First-principles data

Within r2SCAN+rVV10, K₃AuSe₂ (R3̄c) is found to have a zz component of the Au electric-field-gradient tensor in its principal axis system of -54.4 ×10²¹ V/m² and an EFG asymmetry parameter η at the Au site of 0.00.
Sr₃MgZn₃ (Cmcm) was studied in DFT (r2SCAN), where its zz component of the Mg electric-field-gradient tensor in its principal axis system equals 1.19 ×10²¹ V/m², its EFG asymmetry parameter η at the Mg site equals 0.38, its Mg quadrupolar coupling constant C_Q (absolute value) equals 5.71 MHz and its highest Mg NQR frequency equals 1.67 MHz.